DFT results

the reaction Rh(MeCp)(chd)* + O* → Rh(chd)* + cyclo[C(CH3)(O)CHCHCHCH]* on Rh(211) precovered with 7.9 O per nm², 1.78 nm² cell, chd: 1,3-cyclohexadiene by rev-vdW-DF2 (remark: the barrier may be too high, as the path starts above the reactants' lowest state; the layer rearranges into a higher form than its reference, and a lower one may exist; the barrier may be too low, as DFT didn't follow the whole path; DFT didn't follow the whole path) => Rh-C distance in the transition state (breaking bond) 2.19 Å, C-O distance in the transition state (forming bond) 2.14 Å, magnitude of the transition state's imaginary frequency (rigid slab) 275 cm-1, net Bader charge on the adsorbate in the transition state -0.12 e, zero-point correction to the forward barrier 0.02 eV